| Crystal | Symmetry | System | Functional | Work function Φ [eV] |
|---|---|---|---|---|
| W3Mo | Fm-3m | (110) surface | r²SCAN | 4.79 |
| Ti5Sn3O | P6_3/mcm, no. 193 | (10-12) surface plane | r²SCAN | 4.16 |